Task: estimate the PET-MAD-S 1.6+D3(BJ) (machine-learned potential) result for HfTi2S6 (space group P-31m) (-1% (0001) biaxial strain).
Answer: mean atomic volume 19.8 Å^3/atom

Task: estimate the PET-MAD-S 1.6 (machine-learned potential) result for RbNaAg2Se2 (space group P-3m1).
Answer: min. optical phonon freq. at Γ (imag. as negative) 29.44 cm-1

Q: What does PET-OMAD-S (machine-learned potential) give for InGa3N4 (space group Pm)?
A: The ΔH_f is -0.42 eV/atom.

Task: estimate the PBEsol0 result for InAlPSb (space group R3m) (+2.4% uniaxial deformation along [1-100]).
Answer: computed VBM–CBM gap 0.62 eV

Task: estimate the B1WC result for SbNO (space group Cc).
Answer: computed minimum direct energy gap 2.987 eV

Task: estimate the revTPSS result for Ag3AuTeSe (space group R3) (-1.6% (0001) biaxial strain).
Answer: mean atomic volume 22.6 Å^3/atom

Task: estimate the r²SCAN result for HfZrN2 (space group P63/mmc) (remark: doubtful).
Answer: phonon-limited in-plane resistivity ρ_ab at room temperature 58.86 μΩ cm, phonon resistivity ρ_ph parallel to c at room temperature 22.75 μΩ cm, λ 0.109 and conduction-electron mean free path at room temperature 23.58 nm

Q: What does PBEsol+U give for CaPbMo2O8 (space group I-4) (remark: doubtful: it includes the strain energy of another functional's geometry)?
A: The alloy formation enthalpy from the I41/a parent compounds PbMoO4 and CaMoO4 is 8.349 meV/atom.